First-principles data

crystal, case, theory, remark, result
N atom at the coherent Rh/Ru interface with Rh(111) ∥ Ru(0001), "solute coverage 1 atom per 0.75 nm², 1:1 coincidence cell, 0° rotation, Ru strained -0.6% and -0.6%", DFT (PBEsol), "not checked against measurements; an idealized interface, with no sites tried inside the Ru", "minimum segregation energy over all sites, relative to an interstitial site in bulk Rh (negative if bound) -0.12 eV"
"layered hexagonal AlN alloyed with Cr (50% of the cation sublattice), flat layers imposed", "σ = 0, single SQS configuration, Al24Cr24N48", r2SCAN+rVV10, not checked against measurements, a-axis length 3.375 Å; c-axis length 4.126 Å
adsorbed C2H2 on unpassivated Si(100) with a p(2×2) buckled-dimer reconstruction, "intact molecule, surface coverage 0.85 nm^-2", r2SCAN+rVV10, -, "E_def(surface) 0.36 eV; energy cost of distorting the adsorbate from its free geometry to its adsorbed geometry 2.61 eV; interaction term of the adsorption energy, with adsorbate and surface in their deformed geometries -6.01 eV; nonlocal vdW term of the adsorption energy -0.13 eV; change in vibrational zero-point energy (ZPE) due to adsorption 0.11 eV; highest harmonic wavenumber of the adsorbate 3114 cm⁻¹"
V_Se vacancy in freestanding 1L-WSe2 (2H phase) at biaxial strain ε = +4% (tensile), -, dielectric-dependent range-separated hybrid r2SCAN, such values missed their lab check, acceptor ionization energy (0/-1) 1.70 eV; acceptor level (0/-1) below E_c 0.26 eV; CTL (0/-1) w.r.t. vacuum -4.15 eV
gaseous AuMe3(PMe3), name: trimethyl(trimethylphosphine)gold, r2SCAN-D4//ωB97X-D3(BJ), not checked against measurements, vertical ionization energy 7.72 eV; AIE 7.20 eV
gaseous HfCpH3, name: (cyclopentadienyl)trihydridohafnium, ωB97M-V//ωB97X-D3(BJ), -, Hf 5d character of the excess-electron orbital in the relaxed anion 69 %; C 2p character of the excess-electron orbital in the relaxed anion 23 %; fraction of the excess-electron orbital not spanned by the occupied free-atom shells at the anion equilibrium geometry 5 %; r_rms of the extra electron's orbital in the relaxed anion 1.9 Å
Ruddlesden-Popper phase Sr4Zr3O10, "stress-free, space group P21/c, the ideal Ruddlesden-Popper cell's axes a ≤ b, single domain at 0 K and fixed strain", r2SCAN+rVV10 with PBEsol's Born charges and ε∞, the Ruddlesden-Popper cell can't hold tilts that may lower it, ε_a(0) 32.5; static permittivity in the b direction 32.5; ε_c(0) 21.0
"tetragonal (P42/nmc) phase of Hf0.5Zr0.5O2 doped with Al on 6.25% of cation sites, with 1.56% of the O sites vacant for charge compensation", "film constrained in plane to the (111) net of the polar phase, biaxially strained by +3%, own lowest-energy orientation, alloy modeled by one Hf15Zr15Al2O63 SQS", r2SCAN+rVV10, "not checked against measurements; the tetragonal cell is distorted, and is tetragonal only on average", tr(ε_∞)/3 4.74
amorphous InGaZnO4 of low density (5.24 g/cm³), "In atom (bonded to 6 O; to 5 O without the defect; 1.99 Å from the defect) at an O vacancy (charge +2; the missing O was bonded to 2 In and 1 Zn; nearest metals In at 2.0 Å, In at 2.1 Å, Zn at 2.3 Å, Ga at 3.1 Å and Zn at 3.2 Å)", LAK on r2SCAN geometries, "such values missed their lab check, which had only other elements; a learned potential made the glass; includes a lasting rearrangement of the glass", C_Q (e²qQ/h) of ¹¹⁵In 341 MHz
c-[C(C(C)(CH2))CHCHCCHCH] adsorbed on Ru(10-11), -, rev-vdW-DF2, -, "shortest C-Ru distance (adsorbate C, surface Ru) 2.10 Å; longest C-C bond length in the adsorbate 1.51 Å"
isolated Zn⁰–As⁰ atom pair, "lowest electronic state found, classical scattering, repulsive part of the potential, vs. center-of-mass energy", scalar-relativistic LDA, not checked against measurements, MTCS at 100 eV 3.63 Å²; MTCS at 300 eV 2.32 Å²; MTCS at 1000 eV 1.29 Å²; MTCS at 3000 eV 0.660 Å²
the gas-phase dissociative ionization e⁻ + GeCl(OH) → Ge(OH)⁺ + Cl + 2 e⁻, -, B2GP-PLYP-D3(BJ)//ωB97X-D3(BJ), not checked against measurements, reaction threshold energy from thermochemistry at 0 K 11.07 eV
gas-phase electron-impact dissociative ionization Ir(SiH3)(CO) + e⁻ → SiH3⁺ + Ir(CO) + 2e⁻, -, B2GP-PLYP-D3(BJ)//ωB97X-D3(BJ), "not checked against measurements; includes a large, rough spin-orbit shift", reaction threshold energy from thermochemistry at 0 K 11.04 eV
bare amorphous HfO2, "etch step (*Br)2(*O)2HfBr2 → the surface without it + HfBr4(g) (HfBr4 leaving; once the site has reacted with 4 HBr), 1.19 nm² cell", RPBE//r2SCAN+rVV10, not checked against measurements; a lower path may exist; it's only for a move to another site; one patch of a glass that a learned potential made; the saddle may be that of another motion, "ΔE‡ from an intermediate 0.45 eV; E_a,reverse relative to an intermediate 0.95 eV"
single Ru adatom on 1 ML pseudomorphic Nb/Mo(110), -, transition-state theory on RPBE with r2SCAN+rVV10's prefactor, not checked against measurements; the added element's arrangement is assumed, Γ_hop per path in the easiest direction at 25 °C 580 s⁻¹; Γ_hop per path in the easiest direction at 100 °C 47000 s⁻¹; Γ_hop per path in the easiest direction at 250 °C 7.1e+06 s⁻¹; Γ_hop per path in the easiest direction at 400 °C 1.1e+08 s⁻¹
bare AlN(10-10), "surface N atom (bonded to 2 Al, and to Mo of the adsorbate; 0.2 Å above the adsorbate-free surface's top heavy atom) beside reacted MoO2Cl2 (split into ClMoO2 (on Al and N) and Cl (on Al)), coverage 1.08 per nm²", r2SCAN ΔSCF on r2SCAN+rVV10 geometries, "its lab check passed, but had no case like this; other products may be lower", nitrogen 1s ionisation energy referred to the adsorbate-free surface's vacuum level after calibration against a single measured line 401.43 eV; N 1s relative binding energy (substrate line set to zero) 0.33 eV; initial-state component of the N 1s binding energy shift with respect to the substrate line 0.70 eV; N 1s final-state shift vs. the substrate line -0.37 eV
non-crystalline SiBCN with 8 atom % H (represented by Si28B24N54C8H10), "one CO2 molecule, at the bottleneck window of one cell, a ring made up of 7 Si, 4 B, 1 C and 10 N, centered 2.17 Å from the nearest atom of the guest-free glass, shortest contact r(O···H) = 2.05 Å", PBE0-D3(BJ) on r2SCAN+rVV10 geometries, "not checked against measurements; the glass is a bond-switching model; for the intact gas, which may also react with the glass", "E_TS − E_gas for permeation (TS: highest point of the easiest path through the glass, gas: free-gas reference state) 0.78 eV; E_TS − E_min for diffusion (TS: highest point of the easiest path through the glass, min: lowest-energy site) 1.31 eV"
atomic S adsorbed on bare monoclinic ZrO2(-111), coverage 0.75 per nm², HSE06-D3//r2SCAN+rVV10, not checked against measurements, "adsorption energy, negative when adsorption is favourable -2.87 eV"
In-Ga-O in the amorphous phase (In:Ga at. ratio 1:1), "O atom (of a hydroxyl; neighbours In at 2.18 Å (which has 6 O), In at 2.19 Å (6 O); H at 0.981 Å; 0.98 Å from the defect) at interstitial H (charge +1; as a hydroxyl; nearest metals In at 2.7 Å, In at 2.7 Å, In at 2.7 Å, Ga at 3.0 Å and In at 3.3 Å)", LAK ΔSCF on r2SCAN geometries, "a learned potential made the glass; without the cell's charged background, about 0.2 eV higher per unit of positive charge", O 1s core-level shift (CLS) from the mean O binding energy in the pristine film 0.91 eV
exchange reaction MoOF4(g) + SiH2Cl2(g) → MoH(O)F3(g) + SiHCl2F(g), -, ωB97M-V//ωB97X-D3(BJ), not checked against measurements, enthalpy change of the reaction at 298 K -37.3 kJ mol⁻¹; molar Gibbs energy change on reaction at 100 °C and a pressure of 1 bar -44.8 kJ mol⁻¹; molar Gibbs energy change on reaction at 200 °C and a pressure of 1 bar -46.9 kJ mol⁻¹; molar Gibbs energy change on reaction at 300 °C and a pressure of 1 bar -49.1 kJ mol⁻¹; molar Gibbs energy change on reaction at 400 °C and a pressure of 1 bar -51.2 kJ mol⁻¹
a-InGaZnO (In:Ga:Zn = 2:1:1) with one O atom replaced by Cl, "on the site of a host O formerly bound to In (2.10 Å), In (2.17 Å), In (2.19 Å) and In (2.38 Å)", DD-PBE0, a learned potential made the glass; not checked against measurements; one site in one model, "energy change on filling the oxygen vacancy from ½Cl2 (charge 0 before and +1 after, Fermi level at the conduction band edge, negative if favourable) -1.41 eV; energy change on filling the oxygen vacancy from ½Cl2 (charge +2 before and +1 after, Fermi level at the conduction band edge, negative if favourable) -2.88 eV"
"Co-terminated fluorite CoSi2(100) with a flat, clean surface", minimal surface repeat unit, PBEsol + Boltzmann transport, the same calculation in r2SCAN missed its lab check on pure metals, "diffusivity of surface scattering, 1 - p (0 if perfectly specular) 0.368; thickness-normalised excess resistivity Δρ·d for one surface of a thick film 6.09 μΩ cm nm; 1 - p, unrelaxed (0 for a specular surface) 0.378; (ρ_film − ρ_0)·t/2 for a thick film with two identical, totally diffuse surfaces 16.54 μΩ cm nm"
clean W(110) surface, "C atom (bonded to H, N and C) of intact adsorbed pyridine, coverage 0.88 × 10¹⁴ cm⁻²", PBEsol ΔSCF on r2SCAN+rVV10 geometries, not checked against measurements, "core-level C 1s binding-energy shift (relative to C bonded to H, N and C in gaseous pyridine, after adding the adsorbate-free surface's work function) -1.22 eV"
(101)-oriented α-cristobalite SiO2 capped with 4.9 OCH3 per nm² of surface, "reaction aniline → C6H6N(CH3)* + H* (in which the surface's O-C bond parts, with what it took from the surface in brackets), simulation cell cross-section 1.63 nm²", rev-vdW-DF2//r2SCAN+rVV10, r2SCAN+rVV10 missed its lab check on barriers, ΔE‡ (from the adsorbed state) 2.58 eV; energy of the transition state with respect to the separated reactants 2.02 eV
near-interface V_N in a pseudomorphic Al0.25Ga0.75N/GaN(0001) heterostructure, "6.2 Å into GaN from interface 2, N-face GaN (000-1) / Al0.25Ga0.75N, 4-fold Ga coordination", hybrid DFT (HSE06), one site in one model; this method missed its lab check, +3/+1 CTL relative to the GaN VBM 0.45 eV; (+3/+1) charge transition level below the CBM of GaN 2.76 eV; +3/+1 CTL relative to the Al0.25Ga0.75N VBM 0.61 eV; (+3/+1) charge transition level below the CBM of Al0.25Ga0.75N 3.11 eV; +1/0 CTL relative to the GaN VBM 3.10 eV; (+1/0) charge transition level below the CBM of GaN 0.11 eV
"NH2/NH-terminated amorphous Si3N4 (4.3 NH2/nm², 4.3 NH/nm²)", "reaction N-H* + SiH3Cl → N-SiH3* + HCl, A = 1.16 nm², P = 10 Pa", transition-state theory on rev-vdW-DF2//r2SCAN+rVV10, this method missed its lab check on sticking probabilities; its edge-sharing tetrahedra may be unusually reactive; one patch of a glass that a learned potential made; the adsorbed by-product has given its proton to another atom; the slab has a lower form, "log10 of the net rate per site in s⁻¹ at 150 °C, ignoring competing reactions 0.7; log10 of the net rate per site in s⁻¹ at 250 °C, ignoring competing reactions 0.6; log10 of the net rate per site in s⁻¹ at 350 °C, ignoring competing reactions 0.5; log10 of the net rate per site in s⁻¹ at 450 °C, ignoring competing reactions 0.5"
short-circuited Ru(0001)/Pca2_1-Hf0.5Zr0.5O2(111)/Ru(0001) heterostructure, "6 cation planes thick, ordered alloy, hcp Ru strained to fit the film, abrupt single-domain model, polarization counted from cubic fluorite, with 1/4 O removed for each outermost cation at its top interface, polarized toward the top interface", LDA on r2SCAN+rVV10 geometries, the same calculation in HSE06 missed its lab check, φ_Bn at the interface where P points from the electrode into the film 1.48 eV; electron SBH at the interface on the head side of the polarization vector 1.54 eV; hole Schottky barrier height with polarization pointing away from the interface 2.48 eV; hole barrier height for polarization directed toward the interface 2.42 eV
In-Ga-O in the amorphous phase (In:Ga at. ratio 3:1), "O atom (bonded to 4 In; 3.85 Å from the defect) at an O vacancy (charge +2; the missing O was bonded to 2 In and 2 Ga; nearest metals In at 2.2 Å, Ga at 2.4 Å, In at 2.5 Å, Ga at 2.6 Å and Ga at 3.4 Å)", DFT (r2SCAN), "not checked against measurements; a learned potential made the glass; includes a lasting rearrangement of the glass; without the cell's charged background, about 0.2 eV higher per unit of positive charge; with the core hole its sign may differ", "initial-state O 1s core-level shift (CLS) from the mean O binding energy in the defect-free film 0.04 eV; O 1s BE shift (initial state only, same atom, defective minus pristine) 0.03 eV"
wurtzite GaN, "W_i defect, total magnetization (μB): 0 for q = +6, 1 for q = +5, metastable minimum for q = +5", DFT (r2SCAN), the same atoms are lower as another defect; an unsure charge correction; one charge would lose its carrier to a band; such energies were too low in their lab check, vertical photoluminescence energy for electron capture at charge +6 1.86 eV; vertical hole photoionization energy of the defect in charge state +6 0.51 eV
rutile TiO2 supercell (8 formula units) containing 2 interstitial H plus 2 Y substituting for Ti, "lowest arrangement found, stress-free, space group Ima2", DFT (PBEsol), not checked against measurements, "ω_min of the optical phonons at Γ (26-atom cell, nonanalytic term excluded) 51 cm⁻¹; maximum optical phonon frequency at Γ (26-atom cell, LO–TO splitting neglected) 3493 cm⁻¹"
a 3-atom Pt cluster on monolayer 1T-HfS2, "lowest form found, including any reaction with the surface", r2SCAN+rVV10, "this method missed its lab check; it reacts with the surface, and a lower structure may well be missing", binding energy per atom relative to isolated adatoms (positive = bound) 0.23 eV; ΔE per atom relative to bulk metal 1.25 eV; mean adsorption energy per atom relative to free atoms (positive = exothermic) 4.86 eV
gaseous MoOCl4, name: tetrachlorooxomolybdenum, ωB97X-D3(BJ), -, Hirshfeld atomic charge of Mo 0.82 e; Hirshfeld atomic charge of O -0.21 e; per-atom Cl Hirshfeld charge -0.15 e